Calculated properties

hydroxylated (0001) surface of α-quartz SiO2 with 9.7 geminal Si-OH groups per nm², etch step (*O)2SiCl2 + HCl(g) + H2O(g) → (*O)SiCl3 + *OH + H2O(g) (HCl breaking the Si-O back bond, with H2O as the proton's relay), simulation cell of 1.44 nm² by rev-vdW-DF2//r2SCAN+rVV10 (remark: r2SCAN+rVV10 missed its lab check on barriers; a lower path may exist; a proton is already shared or passed in the adsorbed state) → activation energy from the adsorbed state 2.11 eV
TiN (Fm-3m), free-standing 1.84 nm diameter [110] nanowire, 84 atoms per repeat, as Ti42N42, 300 K, current along the wire by RPBE on rescaled r2SCAN geometries (remark: not checked against measurements; the k-mesh may miscount a channel) → ballistic conductance G_b with E_F shifted by -0.2 eV 12.2 G₀, ballistic conductance G_b with E_F shifted by -0.1 eV 10.7 G₀, ballistic conductance G_b with E_F shifted by +0.1 eV 13.3 G₀, ballistic conductance G_b with E_F shifted by +0.2 eV 14.8 G₀